| compound | space group | system | measured | theory | result |
|---|---|---|---|---|---|
| hafnium molybdenum silicide (Hf₂MoSi₂) | P4/mbm | - | - | r²SCAN | density ρ 10.19 g/cm3; energy relative to competing phases -25 meV per atom; cohesive energy of the solid 6.35 eV atom⁻¹; N(E_F) 0.27 per eV per atom |
| yttrium silver selenide (YAgSe₂) | Pnma | - | YAgSe2 (orthorhombic, AgErSe2 type, P212121): density = 5.79 g/cm³ (X-ray density) | r²SCAN | density ρ 5.74 g/cm3; energy relative to competing phases 8 meV per atom; cohesive energy of the solid 4.44 eV atom⁻¹ |
| Ca-Cu compound CaCu₃ | R3̄m | - | - | r²SCAN | density ρ 6.06 g/cm3; energy relative to competing phases 11 meV per atom; cohesive energy of the solid 3.54 eV atom⁻¹; N(E_F) 0.37 per eV per atom |
| (VO)₂(SO₄)₂·H₂O | P1̄ | - | - | r2SCAN+U+rVV10 | density ρ 2.79 g/cm3; energy relative to competing phases 31 meV per atom |
| niobium osmium antimonide (NbOsSb) | P6̄2m | - | - | r²SCAN | density ρ 12.43 g/cm3; energy relative to competing phases 517 meV per atom; cohesive energy of the solid 5.57 eV atom⁻¹; N(E_F) 0.58 per eV per atom |
| radium aluminum silicide (RaAl₃Si) | P4/nmm | - | - | r²SCAN | density ρ 4.73 g/cm3; energy relative to competing phases 61 meV per atom; cohesive energy of the solid 3.57 eV atom⁻¹; N(E_F) 0.26 per eV per atom |
| rubidium niobium oxide (RbNb₄O₁₀) | C2/m | - | - | r²SCAN | density ρ 3.68 g/cm3; energy relative to competing phases 73 meV per atom; cohesive energy of the solid 6.43 eV atom⁻¹; N(E_F) 0.21 per eV per atom |
| Na₃BN₂ | P2₁/c | - | density = 2.1 g/cm³ (monoclinic) | r²SCAN | density ρ 2.19 g/cm3; energy relative to competing phases -151 meV per atom; cohesive energy of the solid 3.81 eV atom⁻¹ |
| NaZnSiO₂(BO₃) | I4 | - | - | r²SCAN | density ρ 2.86 g/cm3; energy relative to competing phases 152 meV per atom; cohesive energy of the solid 5.40 eV atom⁻¹ |
| Hf-Fe-Sn compound HfFe₆Sn₆ | P6/mmm | - | - | r²SCAN | density ρ 9.19 g/cm3; energy relative to competing phases 65 meV per atom; cohesive energy of the solid 4.14 eV atom⁻¹; N(E_F) 0.25 per eV per atom |
| OsO2 | P42/mnm | no spin | OsO2 (P42/mnm): density = 11.37 g/cm³ (single crystal), cohesive energy = 5.47 eV per atom (heats of formation) | r²SCAN | density ρ 11.59 g/cm3; cohesive energy of the solid 5.65 eV atom⁻¹; N(E_F) 0.352 per eV per atom |
| Ba-Pd-Cu compound Ba₂PdCu | R3m | - | - | r2SCAN+rVV10 | density ρ 5.10 g/cm3; energy relative to competing phases 13 meV per atom; cohesive energy of the solid 3.55 eV atom⁻¹; N(E_F) 0.96 per eV per atom |
| NbMoPS₂ | Pnma | - | - | r²SCAN | density ρ 5.26 g/cm3; energy relative to competing phases 32 meV per atom; cohesive energy of the solid 5.28 eV atom⁻¹; N(E_F) 0.33 per eV per atom |
| CsAc3Sb2S2 | R-3m | - | - | r2SCAN+rVV10 | density ρ 6.31 g/cm3; energy relative to competing phases 26 meV per atom; cohesive energy of the solid 4.82 eV atom⁻¹ |
| LuYCl6 | R-3 | - | - | r²SCAN | density ρ 3.57 g/cm3; energy relative to competing phases 19 meV per atom; cohesive energy of the solid 4.61 eV atom⁻¹ |
| thallium hafnium oxide (Tl₂HfO₃) | Pnma | - | - | r2SCAN+rVV10 | density ρ 8.47 g/cm3; energy relative to competing phases 88 meV per atom; cohesive energy of the solid 5.51 eV atom⁻¹ |
| Ir4B3H | I4/mcm | - | - | PBEsol | density ρ 16.38 g/cm3; energy relative to competing phases 315 meV per atom; N(E_F) 0.32 per eV per atom |
| samarium ruthenium silicide (SmRu₂Si₂) | P4/nmm | - | - | r²SCAN | density ρ 8.03 g/cm3; energy relative to competing phases 147 meV per atom; N(E_F) 0.56 per eV per atom |
| lanthanum palladium germanide (La₃Pd₄Ge₄) | Immm | - | - | r2SCAN+rVV10 | density ρ 8.10 g/cm3; energy relative to competing phases 0 meV per atom; cohesive energy of the solid 5.22 eV atom⁻¹; N(E_F) 0.63 per eV per atom |
| rock salt NbC | - | - | density = 7.8 g/cm³ (298 K), cohesive energy = 8.145 eV per atom (NaCl-type) | r2SCAN+rVV10 | density ρ 7.78 g/cm3; energy relative to competing phases -5 meV per atom; cohesive energy of the solid 7.91 eV atom⁻¹; N(E_F) 0.35 per eV per atom |
| Mg₂OTe | P4/nmm | - | - | r²SCAN | density ρ 4.54 g/cm3; energy relative to competing phases 148 meV per atom; cohesive energy of the solid 4.00 eV atom⁻¹ |
| BiO | C2/m | - | - | r2SCAN+rVV10 | density ρ 8.15 g/cm3; cohesive energy of the solid 3.52 eV atom⁻¹; N(E_F) 0.041 per eV per atom |
| pre-perovskite PbTiO₃ | I4/m | - | PbTiO3 (P4mm): density = 7.9 g/cm³ (single crystal) | r²SCAN | density ρ 6.84 g/cm3; cohesive energy of the solid 5.74 eV atom⁻¹ |
| TiTa3S6 | P6322 | - | - | r²SCAN | density ρ 7.20 g/cm3; energy relative to competing phases -36 meV per atom; cohesive energy of the solid 6.04 eV atom⁻¹ |
| Mg-Be compound Mg₉Be | Pmmn | - | - | r²SCAN | density ρ 1.81 g/cm3; energy relative to competing phases 120 meV per atom; cohesive energy of the solid 1.80 eV atom⁻¹; N(E_F) 0.32 per eV per atom |
| KBa₁₂Sr₃Ir₈Ta₈O₄₈ | F4̄3m | - | - | r²SCAN | density ρ 8.99 g/cm3; energy relative to competing phases 21 meV per atom; cohesive energy of the solid 6.23 eV atom⁻¹; N(E_F) 0.23 per eV per atom |
| Ba₃C₁₁O₂ | C2/m | - | - | r²SCAN | density ρ 3.80 g/cm3; energy relative to competing phases 6 meV per atom; cohesive energy of the solid 6.72 eV atom⁻¹; N(E_F) 0.22 per eV per atom |
| Eu₄As₂O | I4/mmm | - | - | r2SCAN+rVV10 | density ρ 7.32 g/cm3; energy relative to competing phases 3 meV per atom; cohesive energy of the solid 4.55 eV atom⁻¹; N(E_F) 0.09 per eV per atom |
| molybdenum gallium nitride (Mo₂GaN) | P6̄m2 | - | - | r²SCAN | density ρ 9.07 g/cm3; cohesive energy of the solid 5.01 eV atom⁻¹; N(E_F) 0.496 per eV per atom |
| scandium nickel germanide (ScNiGe₃) | Cmmm | - | - | r²SCAN | density ρ 6.34 g/cm3; energy relative to competing phases 39 meV per atom; cohesive energy of the solid 4.53 eV atom⁻¹; N(E_F) 0.27 per eV per atom |
| barium zinc aluminum silicide (BaZnAl₄Si₂) | R3̄m | - | - | r²SCAN | density ρ 3.53 g/cm3; energy relative to competing phases 43 meV per atom; cohesive energy of the solid 3.60 eV atom⁻¹; N(E_F) 0.18 per eV per atom |
| SrLaCuGaO₅ | Cm | - | - | r²SCAN | density ρ 5.99 g/cm3; cohesive energy of the solid 5.47 eV atom⁻¹ |